Computed values

HfZr6N7 (C2/m), neutral Hf-on-Zr antisite (site 3 of 3), 28-atom cell, from the pure elements by SevenNet-l3i5 (machine-learned potential) -> formation energy -0.16 eV
TiSiGe (Fdd2, orthorhombic) by AM05 -> calculated band gap E_g 0.00 eV
ZrSe2 (P4/nmm) by hybrid DFT (HSE06) -> calculated widest DOS gap near the Fermi level E_F 0.835 eV, calculated ε(lowest unoccupied) − ε(highest occupied) 0.835 eV [experiment: ZrSe2 (P-3m1): band gap = 1.2 eV]
Ba2Mg3Si4 (C2/m) by DFT (r2SCAN) -> a-axis lattice constant 12.08 Å, b lattice parameter 4.630 Å, cell length c 15.68 Å, angle β between the conventional lattice vectors a and c 94.95 deg
zincblende CdSe (F4̄3m, cubic), point defect Sn_Se, substituted fraction x = 1/16 by DFT (PBEsol) -> net spin magnetic moment per cell 2.074 μB, highest spin magnetic moment among all atomic sites 0.452 μB
Al₆PtRh₅ (Cmmm, orthorhombic), point defect Va_Al× (next to 6 Al, 1 Pt and 7 Rh), 36-atom simulation cell by hybrid DFT (HSE06) -> electronic density of states near the Fermi level (within about 0.4 eV) 0.217 states/eV per atom
ZnMoZrHf (F4̄3m, cubic), (110) surface, 9.3 Å thick film by r2SCAN+SOC -> work function φ 4.21 eV
NiPt₄Co₃ (I4/mmm, tetragonal) by MACE-MPA-0 (machine-learned potential) -> frequency of the lowest Γ-point optical mode (negative values denote imaginary frequencies) 79.85 1/cm
Zn₂Ni₃Ti (P4/mmm, tetragonal), (110) surface, 3.8 Å thick film by GAM -> work function φ 3.94 eV
InCu₃ (P6₃/mmc, hexagonal), (0001) surface, 4.3 Å thick film by MS-PBEl (remark: doubtful: it includes the strain energy of another functional's geometry) -> γ_surf 1.04 J m⁻²
InCuSiO₄ (Imma, orthorhombic), point defect Ga_Si, substituted fraction x = 1/6 by DFT (PBEsol) -> calculated ε(lowest unoccupied) − ε(highest occupied) 0.000 eV
ordered Sc₂Te₂.₅Se₀.₅ (C2, monoclinic) by hybrid DFT (HSE06) -> alloy formation enthalpy from the R3̄c parent compounds Sc₂Te₃ and Sc₂Se₃ 13.61 meV atom⁻¹